Calculated properties

[r2SCAN+rVV10] Cd4(SH)S3Cl (P21/m): formation enthalpy = -0.77 eV per atom
[r2SCAN+rVV10] cubic Li5IrPd4In6 (F-43m, cubic): net magnetic moment μ = 0.00 μB per atom
[r2SCAN meta-GGA] triclinic Lu2Bi2Hf3O12(10-2) slab (P-1, triclinic): ionization energy = 5.86 eV
[HSE06+D3] BSe (P63/mmc): formation enthalpy = -0.23 eV per atom
[r2SCAN meta-GGA] HfAu3 (Pmmn): net magnetic moment μ = 0.00 μB per atom
[r2SCAN meta-GGA] Na2NbSbO6 (R3): bulk modulus K = 84 GPa
[r2SCAN meta-GGA] AgZnAl (P-3m1): G = 18 GPa, Young's modulus E = 50 GPa
[HSE06+D3] InGa3O6 (R3m): cell volume per atom = 10.6 A^3/atom